Calculated properties

| Compound | Case | Theory | Remark | Transition level above valence band of 3C-SiC (0/-1) [eV] |
|---|---|---|---|---|
| Si dangling-bond site (neighbours: two C, one O) near the SiO2-on-3C-SiC(001) interface | 0.8 Å into the 3C-SiC from interface 1 | HSE06 | one site in one model; one charge is only metastable; this method failed its lab check | 2.67 |